Computed values

Crystal, Symmetry, System, Method, Remark, CBM depth below vacuum [eV]
(010) monoclinic ordered PbZr₀.₅Ti₀.₅O₃ surface, #8, "top layer a half-occupied layer of O, then Pb₂ZrTiO₂, from the bulk band edges", HSE06 hybrid DFT, -, 2.85
(103) orthorhombic CuSnIrS₄ surface, #74, "top layer Cu, then 2 S, from the bulk band edges", HSE06 hybrid DFT, -, 4.46
(011̄) triclinic Zn₃V₄(PO₄)₆ surface, #2, "top layer O, then Zn, O, 2 O, P, VO₂, PO, 2 O, V, PO₂, ZnO and O, from the bulk band edges", r2SCAN+U, -, 5.54
(100) monoclinic Ba₂Mg₂P₃ surface, #12, "top layer Ba, then P, from the bulk band edges", HSE06 hybrid DFT, -, 0.84
Cs3SbS4·H2O, P21/c, "(010) surface, ending in half a plane of S over Cs, Cs, H, Cs, HO, 3 S, Sb, Sb, 3 S, HO, Cs, H, Cs, Cs and 2 S, from the bulk band edges", r2SCAN+rVV10, -, 2.55
(010) orthorhombic HgGeSe surface, #31, "top layer Ge, then Se, from the bulk band edges", HSE06 hybrid DFT, -, 4.34
(0001) rhombohedral Cs₃Zr₇BCl₂₀ surface, #167, "top layer 5 Cl (out of ZrCl₁₂), then 3 Zr, Cs₃BCl₆, Cl, 3 Zr and ZrCl₁₂, from the bulk band edges", r2SCAN+rVV10, -, 4.10
(110) triclinic TmWO₄Cl surface, #2, "top layer O, then Cl and W, from the bulk band edges", r2SCAN meta-GGA, 4f levels left out, 4.74